amorphous form of InGaZnO4, O atom (bonded to 4 Zn; 3.55 Å from the defect) at interstitial H (charge -1; as a hydroxyl; nearest metals Zn at 2.5 Å, Zn at 2.6 Å, In at 2.6 Å, In at 2.8 Å and Ga at 2.9 Å) by r²SCAN (remark: such values missed their lab check; a learned potential made the glass; metals trap two of the electrons, and in HSE06 such forms are almost never as stable as charge +1; includes a lasting rearrangement of the glass) → C_Q (e²qQ/h) of ¹⁷O 2.62 MHz, EFG asymmetry parameter η 0.56